Calculated properties

At the r2SCAN meta-GGA level, Sc₃Zr₃FeSb₂ (P6̄2m) shows an electric field gradient Vzz at Sc of -0.83 ×10²¹ V/m², an EFG asymmetry parameter η at the Sc site of 0.35, an absolute value of eQV_zz/h at the scandium nucleus of 4.42 MHz, a highest nuclear quadrupole resonance frequency of scandium of 0.935 MHz, an electric field gradient Vzz at Zr of 2.70 ×10²¹ V/m² and an EFG asymmetry parameter η at the Zr site of 0.75. At the r2SCAN meta-GGA level, Ca₂AgGa (Amm2) shows an electric field gradient Vzz at Ag of -13.4 ×10²¹ V/m², an EFG asymmetry parameter η at the Ag site of 0.68, an electric field gradient Vzz at Ga of 7.09 ×10²¹ V/m², an EFG asymmetry parameter η at the Ga site of 0.57, an absolute value of eQV_zz/h at the gallium nucleus of 29.3 MHz and a highest nuclear quadrupole resonance frequency of gallium of 15.4 MHz. At the r²SCAN+rVV10 level, Sr₂MnGaTe₅ (Cmc2₁) shows an electric field gradient Vzz at Mn of 1.53 ×10²¹ V/m², an EFG asymmetry parameter η at the Mn site of 0.23, an absolute value of eQV_zz/h at the manganese nucleus of 12.2 MHz, a highest nuclear quadrupole resonance frequency of manganese of 3.62 MHz, an electric field gradient Vzz at Ga of -2.51 ×10²¹ V/m² and an EFG asymmetry parameter η at the Ga site of 0.86. At the r2SCAN meta-GGA level, ThVO₄Br (C2/m) shows an electric field gradient Vzz at Th of 10.5 ×10²¹ V/m², an EFG asymmetry parameter η at the Th site of 0.80, an absolute value of eQV_zz/h at the thorium nucleus of 792 MHz, a highest nuclear quadrupole resonance frequency of thorium of 217 MHz, an electric field gradient Vzz at V of 5.34 ×10²¹ V/m² and an EFG asymmetry parameter η at the V site of 0.14. According to r²SCAN+U, MgInNpCl6 (P-31c) has an electric field gradient Vzz at Mg of -0.035 ×10²¹ V/m², an EFG asymmetry parameter η at the Mg site of 0.00, an absolute value of eQV_zz/h at the magnesium nucleus of 0.166 MHz, a highest nuclear quadrupole resonance frequency of magnesium of 0.050 MHz, an electric field gradient Vzz at In of -0.75 ×10²¹ V/m² and an EFG asymmetry parameter η at the In site of 0.00. According to r²SCAN+rVV10, NaCdCl₃ (R3̄) has an electric field gradient Vzz at Cl of -7.04 ×10²¹ V/m², an EFG asymmetry parameter η at the Cl site of 0.48, an absolute value of eQV_zz/h at the chlorine nucleus of 13.9 MHz and a highest nuclear quadrupole resonance frequency of chlorine of 7.22 MHz. According to r2SCAN meta-GGA, Ag6Zn2Ga3 (R-3m) has an electric field gradient Vzz at Zn of -2.93 ×10²¹ V/m², an EFG asymmetry parameter η at the Zn site of 0.00, an absolute value of eQV_zz/h at the zinc nucleus of 8.63 MHz and a highest nuclear quadrupole resonance frequency of zinc of 2.59 MHz. At the r²SCAN+U+rVV10 level, MnAl₂I₈ (C2/m) shows an electric field gradient Vzz at Mn of 1.82 ×10²¹ V/m², an EFG asymmetry parameter η at the Mn site of 0.01, an absolute value of eQV_zz/h at the manganese nucleus of 14.5 MHz, a highest nuclear quadrupole resonance frequency of manganese of 4.36 MHz, an electric field gradient Vzz at Al of -1.03 ×10²¹ V/m² and an EFG asymmetry parameter η at the Al site of 0.69. At the r²SCAN+rVV10 level, KTcBr3 (C2/m) shows an electric field gradient Vzz at K of 0.43 ×10²¹ V/m², an EFG asymmetry parameter η at the K site of 0.71, an absolute value of eQV_zz/h at the potassium nucleus of 0.626 MHz, a highest nuclear quadrupole resonance frequency of potassium of 0.338 MHz, an electric field gradient Vzz at Tc of 35.9 ×10²¹ V/m² and an EFG asymmetry parameter η at the Tc site of 0.02. According to r²SCAN+rVV10, Cs2PtTeSe (Imm2) has an electric field gradient Vzz at Se of -22.4 ×10²¹ V/m² and an EFG asymmetry parameter η at the Se site of 0.41. At the r²SCAN+U+rVV10 level, CuSeO₃ (copper selenite) (P2₁/m) shows an electric field gradient Vzz at Cu of -7.56 ×10²¹ V/m², an EFG asymmetry parameter η at the Cu site of 0.31, an absolute value of eQV_zz/h at the copper nucleus of 40.2 MHz, a highest nuclear quadrupole resonance frequency of copper of 20.4 MHz, an electric field gradient Vzz at Se of -37.2 ×10²¹ V/m² and an EFG asymmetry parameter η at the Se site of 0.23. At the r2SCAN meta-GGA level, Sc₆HfZr₅ (C2/m) shows an electric field gradient Vzz at Hf of 0.93 ×10²¹ V/m², an EFG asymmetry parameter η at the Hf site of 0.01, an absolute value of eQV_zz/h at the hafnium nucleus of 76.0 MHz and a highest nuclear quadrupole resonance frequency of hafnium of 16.3 MHz. According to r2SCAN meta-GGA, MnRuAs (Pnma) has an electric field gradient Vzz at Mn of -1.51 ×10²¹ V/m², an EFG asymmetry parameter η at the Mn site of 0.52, an absolute value of eQV_zz/h at the manganese nucleus of 12.1 MHz, a highest nuclear quadrupole resonance frequency of manganese of 3.46 MHz, an electric field gradient Vzz at Ru of -3.06 ×10²¹ V/m² and an EFG asymmetry parameter η at the Ru site of 0.59. At the r2SCAN meta-GGA level, BaUO₄ (barium uranate) (Pbcm) shows an electric field gradient Vzz at Ba of 4.51 ×10²¹ V/m², an EFG asymmetry parameter η at the Ba site of 0.64, an absolute value of eQV_zz/h at the barium nucleus of 25.8 MHz, a highest nuclear quadrupole resonance frequency of barium of 13.7 MHz, an electric field gradient Vzz at U of 48.2 ×10²¹ V/m² and an EFG asymmetry parameter η at the U site of 0.41. At the r²SCAN+rVV10 level, KLaMgBr₆ (P3̄1c) shows an electric field gradient Vzz at Br of -9.00 ×10²¹ V/m², an EFG asymmetry parameter η at the Br site of 0.64, an absolute value of eQV_zz/h at the bromine nucleus of 67.2 MHz and a highest nuclear quadrupole resonance frequency of bromine of 35.8 MHz. At the r2SCAN meta-GGA level, Sc₂Mg₂Au₃ (R3̄m) shows an electric field gradient Vzz at Sc of -2.34 ×10²¹ V/m², an EFG asymmetry parameter η at the Sc site of 0.00, an absolute value of eQV_zz/h at the scandium nucleus of 12.5 MHz, a highest nuclear quadrupole resonance frequency of scandium of 2.67 MHz, an electric field gradient Vzz at Mg of 0.94 ×10²¹ V/m² and an EFG asymmetry parameter η at the Mg site of 0.00. According to r2SCAN meta-GGA, Pu₂AsS (R3̄m) has an electric field gradient Vzz at As of 0.28 ×10²¹ V/m², an EFG asymmetry parameter η at the As site of 0.00, an absolute value of eQV_zz/h at the arsenic nucleus of 2.12 MHz, a highest nuclear quadrupole resonance frequency of arsenic of 1.06 MHz, an electric field gradient Vzz at S of -1.05 ×10²¹ V/m² and an EFG asymmetry parameter η at the S site of 0.00. At the r²SCAN+rVV10 level, C₂₆H₂₆N₂O₃S (P1) shows an electric field gradient Vzz at S of 0.46 ×10²¹ V/m², an EFG asymmetry parameter η at the S site of 0.96, an absolute value of eQV_zz/h at the sulfur nucleus of 0.766 MHz and a highest nuclear quadrupole resonance frequency of sulfur of 0.438 MHz. According to r2SCAN meta-GGA, LaIr₂Sn₂ (P2₁/m) has an electric field gradient Vzz at La of 6.65 ×10²¹ V/m², an EFG asymmetry parameter η at the La site of 0.40, an absolute value of eQV_zz/h at the lanthanum nucleus of 33.1 MHz and a highest nuclear quadrupole resonance frequency of lanthanum of 6.98 MHz. At the r2SCAN meta-GGA level, Sc₄Ru₂PdZn (R3̄m) shows an electric field gradient Vzz at Ru of -1.32 ×10²¹ V/m², an EFG asymmetry parameter η at the Ru site of 0.00, an absolute value of eQV_zz/h at the ruthenium nucleus of 14.7 MHz, a highest nuclear quadrupole resonance frequency of ruthenium of 4.41 MHz, an electric field gradient Vzz at Pd of -0.53 ×10²¹ V/m² and an EFG asymmetry parameter η at the Pd site of 0.00. At the r²SCAN+rVV10 level, Tl2Mg(CO3)2 (R-3) shows an electric field gradient Vzz at C of 2.98 ×10²¹ V/m², an EFG asymmetry parameter η at the C site of 0.00, an electric field gradient Vzz at O of 11.9 ×10²¹ V/m², an EFG asymmetry parameter η at the O site of 0.93, an absolute value of eQV_zz/h at the oxygen nucleus of 7.39 MHz and a highest nuclear quadrupole resonance frequency of oxygen of 1.98 MHz. According to r²SCAN+rVV10, Er₇FeI₁₂ (R3̄) has an electric field gradient Vzz at Fe of 9.35 ×10²¹ V/m² and an EFG asymmetry parameter η at the Fe site of 0.08. According to r²SCAN+U, Ca₂CuTeO₆ (P2₁/c) has an electric field gradient Vzz at Ca of -2.58 ×10²¹ V/m², an EFG asymmetry parameter η at the Ca site of 0.58, an absolute value of eQV_zz/h at the calcium nucleus of 2.55 MHz, a highest nuclear quadrupole resonance frequency of calcium of 0.527 MHz, an electric field gradient Vzz at Cu of 22.7 ×10²¹ V/m² and an EFG asymmetry parameter η at the Cu site of 0.03. According to r²SCAN+U, MgRhPuO₆ (P3̄1c) has an electric field gradient Vzz at O of -7.49 ×10²¹ V/m², an EFG asymmetry parameter η at the O site of 0.78, an absolute value of eQV_zz/h at the oxygen nucleus of 4.63 MHz and a highest nuclear quadrupole resonance frequency of oxygen of 1.27 MHz. According to r2SCAN meta-GGA, PbSb2O6-type CaSb2O6 (P-31m) has an electric field gradient Vzz at Ca of -0.78 ×10²¹ V/m², an EFG asymmetry parameter η at the Ca site of 0.00, an absolute value of eQV_zz/h at the calcium nucleus of 0.768 MHz, a highest nuclear quadrupole resonance frequency of calcium of 0.165 MHz, an electric field gradient Vzz at Sb of 4.90 ×10²¹ V/m² and an EFG asymmetry parameter η at the Sb site of 0.00. At the r²SCAN+U level, SrAg₂MnV₂O₈ (C2/c) shows an electric field gradient Vzz at Mn of 2.78 ×10²¹ V/m², an EFG asymmetry parameter η at the Mn site of 0.64, an absolute value of eQV_zz/h at the manganese nucleus of 22.2 MHz, a highest nuclear quadrupole resonance frequency of manganese of 6.22 MHz, an electric field gradient Vzz at V of 1.60 ×10²¹ V/m² and an EFG asymmetry parameter η at the V site of 0.57. According to r2SCAN meta-GGA, La₂Pd₅Cu₂In (P4/mbm) has an electric field gradient Vzz at La of 9.56 ×10²¹ V/m², an EFG asymmetry parameter η at the La site of 0.37, an absolute value of eQV_zz/h at the lanthanum nucleus of 47.6 MHz, a highest nuclear quadrupole resonance frequency of lanthanum of 10.1 MHz, an electric field gradient Vzz at Cu of -6.14 ×10²¹ V/m² and an EFG asymmetry parameter η at the Cu site of 0.69. At the r2SCAN meta-GGA level, Ca₄CdO₅ (I4/m) shows an electric field gradient Vzz at Ca of -0.08 ×10²¹ V/m², an EFG asymmetry parameter η at the Ca site of 0.25, an absolute value of eQV_zz/h at the calcium nucleus of 0.079 MHz, a highest nuclear quadrupole resonance frequency of calcium of 0.017 MHz, an electric field gradient Vzz at Cd of 0.70 ×10²¹ V/m² and an EFG asymmetry parameter η at the Cd site of 0.00. At the r²SCAN+U level, MnSb2O6Te (C2/c) shows an electric field gradient Vzz at Mn of 10.8 ×10²¹ V/m², an EFG asymmetry parameter η at the Mn site of 0.86, an absolute value of eQV_zz/h at the manganese nucleus of 85.9 MHz, a highest nuclear quadrupole resonance frequency of manganese of 23.3 MHz, an electric field gradient Vzz at Sb of -35.3 ×10²¹ V/m² and an EFG asymmetry parameter η at the Sb site of 0.10. According to r2SCAN meta-GGA, LaCu₄P₃ (P4/mmm) has an electric field gradient Vzz at La of 3.46 ×10²¹ V/m², an EFG asymmetry parameter η at the La site of 0.00, an absolute value of eQV_zz/h at the lanthanum nucleus of 17.2 MHz, a highest nuclear quadrupole resonance frequency of lanthanum of 3.69 MHz, an electric field gradient Vzz at Cu of -1.77 ×10²¹ V/m² and an EFG asymmetry parameter η at the Cu site of 0.59. According to r2SCAN meta-GGA, Sc5Co2Sb (I4/mcm) has an electric field gradient Vzz at Co of -2.75 ×10²¹ V/m², an EFG asymmetry parameter η at the Co site of 0.74, an absolute value of eQV_zz/h at the cobalt nucleus of 27.9 MHz, a highest nuclear quadrupole resonance frequency of cobalt of 5.63 MHz, an electric field gradient Vzz at Sb of 7.93 ×10²¹ V/m² and an EFG asymmetry parameter η at the Sb site of 0.00. At the r²SCAN+rVV10 level, Na3LiNp3Se8 (R-3m) shows an electric field gradient Vzz at Na of -0.088 ×10²¹ V/m², an EFG asymmetry parameter η at the Na site of 0.45, an absolute value of eQV_zz/h at the sodium nucleus of 0.222 MHz, a highest nuclear quadrupole resonance frequency of sodium of 0.115 MHz, an electric field gradient Vzz at Li of 0.021 ×10²¹ V/m² and an EFG asymmetry parameter η at the Li site of 0.01.